First-principles data

- Ta4ReWMnCr in Pmm2, 1 + 1 superlattice: PBEsol energy of formation -0.18 eV per atom
- SrMg2CuIn in I4mm: HSE06 (remark: doubtful: it includes the strain energy of another functional's geometry) energy of formation -0.18 eV per atom
- HfNW2 in P4/nmm, tetragonal: TM (remark: doubtful: it includes the strain energy of another functional's geometry) energy of formation -0.87 eV per atom
- SnPbBi2O4Cl2 in Amm2: MACE-MPA-0 (machine-learned potential) energy of formation -1.43 eV per atom
- CaGePd2Si in P4/nmm, tetragonal: MS-PBEl (remark: doubtful: it includes the strain energy of another functional's geometry) energy of formation -0.74 eV per atom
- ZnHgAs2P2 in R3m, 1 + 1 superlattice: SCAN+rVV10 (remark: doubtful: it includes the strain energy of another functional's geometry) energy of formation 0.21 eV per atom
- Ir2V in C2/m, monoclinic: vdW-DF3-opt1 (remark: doubtful: it includes the strain energy of another functional's geometry) energy of formation -0.42 eV per atom
- Pd2V in Immm, orthorhombic: LDA energy of formation -0.32 eV per atom
- AgAuTi6 in Pm-3, cubic, 1/1 SL: PET-OMAD-S (machine-learned potential) energy of formation -0.21 eV per atom
- Sc3Cu2 in P-3m1: HSE06 energy of formation -0.10 eV per atom
- CuAuS2F2 in P2/m, 1 + 1 superlattice: LDA energy of formation -0.63 eV per atom
- TiIr5 in Cmmm: PBEsol energy of formation -0.45 eV per atom